BaSnAs2O6 (space group R-3m) by DFT-PBEsol => formation energy -1.80 eV per atom
anorpiment (arsenic trisulfide) by r2SCAN+rVV10 => formation energy -0.17 eV per atom; vs observed: As2S3 (α, orpiment, P21/c): formation enthalpy -85.8 kJ/mol (298.15 K)